Simulation summary

When a free-standing (011) slab of polar orthorhombic (Pca21) HfO2 with 8 cation layers (c-axis polarization, 3 H2O added to each side of the slab, in-plane cell area 37 Å²) is calculated with LDA on r²SCAN+rVV10 geometries (remark: not checked against measurements; includes the effect of the field from its faces' net charge), the surface excess energy per unit area relative to the parent crystal and gaseous H2O at 0 K, averaged over both sides is -0.342 J/m² and the energy with respect to the bulk monoclinic (P21/c) phase and isolated H2O at 0 K is -50.5 meV per cation.

We ran RPBE on r²SCAN+rVV10 geometries on single K atom on freestanding monolayer 1H-MoSe2 with a V_Mo defect (remark: not checked against measurements; assumes that the spin changes freely) and found that its through-sheet diffusion barrier from where the atom lands is 2.58 eV.

When a Zn atom (bonded to 4 O; 2.40 Å from the defect) at an O vacancy (charge +2; the missing O was bonded to 1 Ga and 3 Zn; nearest metals Ga at 2.1 Å, Zn at 2.4 Å, Zn at 2.4 Å, Zn at 2.6 Å and Zn at 2.9 Å) in amorphous In-Ga-Zn oxide (In:Ga:Zn = 1:3:6) is calculated with DFT-r2SCAN (remark: such values missed their lab check; a learned potential made the glass; includes a lasting rearrangement of the glass), the C_Q(⁶⁷Zn) is 24.5 MHz and the quadrupole asymmetry parameter η is 0.83.

We ran r²SCAN+rVV10 on the reaction Ru(tmm)(CO)3 → Ru(tmm)(CO)2* + CO* (Ru(tmm)(CO)3 = tricarbonyl(trimethylenemethane)ruthenium) on bare Ru(0001) (1.01 nm² cell) (remark: this method missed its lab check on barriers; an unconfirmed saddle; the adsorbed molecule has a nearly broken bond) and found that its Ea from the adsorbed state is 0.23 eV.

We ran DFT (LDA) on yttrium-doped wurtzite AlN (25% of cation sites) with dopants only in alternate basal planes (no external stress, supercell composition Al36Y12N48) (remark: the same calculation in HSE06 missed its lab check) and found that its computed E_gap (counting any defect levels) is 2.66 eV.

We ran HISS on N on O's site in amorphous In-Zn oxide (In:Zn = 5:1) (at an O site originally bonded to Zn at 1.90 Å, In at 2.09 Å, In at 2.22 Å) (remark: a learned potential made the glass; not checked against measurements, and a related check on crystals missed; a single hole may be bound too weakly; one site in one model) and found that its Ec − ε(1+/0) is 0.49 eV, its Ec − ε(0/1-) is -0.15 eV, its ε(1+/0) − Ev is 2.43 eV and its ε(0/1-) − Ev is 3.08 eV.

We ran RPBE//rev-vdW-DF2 on CCHCHC on I-precovered Rh(111) (3.0 I/nm²) (simulation cell of 1.01 nm² in the surface plane) (remark: the same calculation in rev-vdW-DF2 missed its lab check on clean surfaces) and found that its energy of formation from CH4(g) and H2(g) is 5.67 eV and its change in adsorption energy relative to the clean surface (positive = weaker binding) is 0.26 eV.

We ran r²SCAN+rVV10 on strontium-doped HfO2 in the polar Pca2_1 phase, Sr on 3.12% of cation sites with compensating V_O on 1.56% of O sites (film orientation (111), biaxial strain 0%, alloy model: one Hf31SrO63 SQS, domain state: single, tensor axes: 1 = long axis, 3 = P direction from the fluorite reference) (remark: not checked against measurements) and found that its d33,eff of a clamped film along the film normal is -2.27 pm/V.